crystal	case	theory	remark	interlayer spacing between the last cation layer of the film and the first electrode layer [angstrom]	interface-plane rumpling on the electrode side [angstrom]	electrode Bader charge (half nearest the interface) [e/nm²]	mean QTAIM charge of the outermost N atoms in the film [e]	mean QTAIM charge of the outermost O atoms in the film [e]	maximum vertical offset Δz of the film's N from its outermost cations (positive toward the electrode) [angstrom]
ferroelectric Pca2_1 Hf0.5Zr0.5O2(001) film sandwiched between Ti-terminated TiN(111) electrodes under short-circuit conditions	8 cation planes thick, ordered alloy, rock-salt TiN strained to fit the film, abrupt single-domain model, polarization counted from cubic fluorite, with 1/2 O removed and 1/2 N added for each outermost cation at its top interface, polarized toward the top interface, at the interface that the polarization points toward	r2SCAN+rVV10	not checked against measurements; the film became distorted at an interface; the film reconstructed here	2.63	0.16	6.85	-1.79	-1.37	1.34